{"formula": "interstitial H near the interfaces of the Hf0.5Zr0.5O2/SiO2/Si(001) structure", "case": "1.7 Å into the amorphous SiO2 from interface 2, the first interface of SiO2 with Hf0.5Zr0.5O2, bonded to 1 O at charge +1, bonded to 2 Hf at charge -1, Fermi level at the VBM of Si, against H2 molecules", "xc": "HSE06 hybrid DFT", "remark": "one site in one model; its depth differs with its charge; not checked against measurements", "formation energy (charge -1) [eV]": 0.80}
{"formula": "Co on Si's site near the interface of pseudomorphic Si0.75Ge0.25 on Si(001)", "case": "2.1 Å into the Si0.75Ge0.25 from interface 1, at a site bonded to 4 Si, Fermi level at the VBM of Si0.75Ge0.25, against hcp Co and Si", "xc": "HISS", "remark": "one site in one model; not converged with the cell's size; a hybrid's energy for a metal is a doubtful reference; not checked against measurements", "formation energy (charge +1) [eV]": 2.56}
{"formula": "SiH3SiH2 on Br/Mo(321) at an Br precoverage of 6.3 atoms/nm²", "case": "1.11 nm² cell", "xc": "optB88-vdW//rev-vdW-DF2", "remark": "the same calculation in rev-vdW-DF2 missed its lab check on clean surfaces; the layer rearranges into a higher form than its reference, and a lower one may exist", "formation energy (against SiH4(g) and H2(g)) [eV]": -1.18}
{"formula": "AlCp adsorbed on Al/Ru-terminated RuAl(110)", "xc": "RPBE//rev-vdW-DF2", "remark": "the same calculation in rev-vdW-DF2 missed its lab check; an adsorbate's ring lies on the surface, and has nearly left its metal", "formation energy (against AlCp(g)) [eV]": -1.53, "formation energy (against Al(s), CH4(g) and H2(g)) [eV]": 5.69}
{"formula": "AlCpI adsorbed on Al-terminated Ni2Al3(10-11)", "xc": "RPBE//rev-vdW-DF2", "remark": "the same calculation in rev-vdW-DF2 missed its lab check", "formation energy (against Al(s), CH4(g), HI(g) and H2(g)) [eV]": 4.79}
{"formula": "atomic H on IrSi(011), Si termination, axis convention b < a < c, precovered by 5.7 F per nm²", "case": "1.57 nm² cell", "xc": "optB88-vdW//rev-vdW-DF2", "remark": "the same calculation in rev-vdW-DF2 missed its lab check on clean surfaces; the surface itself rearranges; an adsorbed state may be short-lived; the layer has a lower arrangement that the search missed", "formation energy (against H2(g)) [eV]": -0.61, "change in adsorption energy from the clean surface (positive if weaker) [eV]": -0.32}
{"formula": "Cu(P(CH3)3)Cp adsorbed on Al-terminated θ-CuAl2(001) precovered with 15.9 Al per nm²", "case": "1.83 nm² cell", "xc": "r2SCAN+rVV10//rev-vdW-DF2", "remark": "the same calculation in rev-vdW-DF2 missed its lab check on clean surfaces", "formation energy (against Cu(P(CH3)3)Cp(g)) [eV]": -2.08, "change in adsorption energy from the clean surface (positive if weaker) [eV]": -0.30}
{"formula": "O interstitial in 1:1:2 (In:Ga:Zn) amorphous In-Ga-Zn oxide", "case": "at a site where it rests at charge 0 as a peroxide ion, with O bonded to Zn at 1.97 Å, In at 2.17 Å, and O bonded to Zn at 2.06 Å, Zn at 2.06 Å, Zn at 2.41 Å, Fermi level at the conduction band minimum, against ½O2", "xc": "DD-PBE0", "remark": "a learned potential made the glass; not checked against measurements, and a related check on crystals missed; a single hole may be bound too weakly; one site in one model", "formation energy (charge -1) [eV]": 0.13}